Simulation summary

Formula & Space group & System & Functional & Remark & Mean electron effective mass [m_e] & experiment \\
\hline
Hf2SSe3 & P3m1 & +2.4% uniaxial strain along [11-20] & GLLB-SC & - & 0.50 & - \\
PbSSeSn & Pm, No. 6 & under biaxial strain of -3% in the (001) plane & rev-vdW-DF2 & doubtful: the gap is so narrow that the bands may be inverted & 0.23 & - \\
rock-salt MgS & Fm-3m, No. 225 & under biaxial strain of -1% in the (001) plane & WC & - & 0.35 & - \\
HfS$_4$Zr & P-3m1, No. 164 & - & DFT (LDA) & - & 0.58 & - \\
MgO$_4$SnZn$_2$ & C2/m, No. 12 & - & revPBE+U & - & 0.69 & - \\
In$_{2}$GaAlO$_{6}$ & Cm, No. 8 & -2% (001) biaxial strain & DFT (LDA) & - & 0.22 & - \\
Br$_2$Mn & C2/m, No. 12 & under biaxial strain of -0.8% in the (001) plane & MS2 & doubtful & 1.77 & - \\
MgO$_6$Zn$_5$ & Cm, No. 8 & [100] axis strained uniaxially by -3% & DFT (PBEsol) & - & 0.18 & - \\
Cl$_8$SbTa & P2, No. 3 & - & PBE+D3(BJ) & - & 2.26 & - \\
BN$_2$Sc & P3m1, No. 156 & - & DFT (PBE) & doubtful & 0.94 & - \\
Mo$_2$S$_5$Se$_3$W$_2$ & Cm, No. 8 & +2.25% shear, axes [001] and [010] & PBE+D3(BJ) & - & 0.56 & - \\
MoSeTe & P-6m2, No. 187 & - & r2SCAN+D3(BJ) & - & 0.65 & - \\
CdSeTeZn & P3m1, No. 156 & under biaxial strain of +2.25% in the (11-20) plane & DFT (LDA) & - & 0.06 & - \\
TiO2 & Pnma & - & DFT (PBE) & - & 2.01 & TiO2 (anatase, I41/amd): electron mass 1 m_e (single crystal) \\
O$_6$Pb$_2$SnTi & P4/mmm, No. 123 & - & DFT (PBE) & - & 0.74 & - \\
GeHfO$_4$ & R-3m, No. 166 & at the lattice parameters of HfZrO$_4$ & DFT (r2SCAN) & - & 0.34 & - \\
PbAl2HfO6 & P4/mmm & on the lattice of BaAl2HfO6 & DFT (PBEsol) & - & 0.46 & - \\
AgBrINa & R3m, No. 160 & - & DFT (PBE) & - & 0.24 & - \\
Mo2S3Se & Pmm2 & - & r2SCAN+rVV10 & doubtful & 0.73 & - \\
RbLiS2 & P3m1 & - & DFT (PBE) & - & 0.72 & - \\
Ba3HfTi2O9 & Pmm2 & +0.8% biaxial strain in the (001) plane & DFT (r2SCAN) & - & 0.90 & - \\
MoS$_4$Se$_4$W$_3$ & Cm, No. 8 & - & PBE+D3(BJ) & doubtful & 0.55 & - \\
rhombohedral BaO$_3$Ti & - & under biaxial strain of +3% in the (0001) plane & DFT (PBEsol) & - & 2.21 & unstrained BaO3Ti (phase not stated): electron mass 10 m_e (smallest effective mass, slightly oxygen-deficient) \\
NbO$_5$Ta & Pmc2$_1$, No. 26 & [100] axis strained uniaxially by -3% & DFT (PBE) & - & 0.64 & - \\